Compound  System  Functional  Calculated widest gap near the Fermi level [eV]  Calculated gap between filled and empty levels [eV]
CdI2 (cadmium iodide)  substitutional sulfur impurity at the iodine site in a sheet, under +1% of biaxial strain in its plane, 12.5% S  LDA  2.139  0.000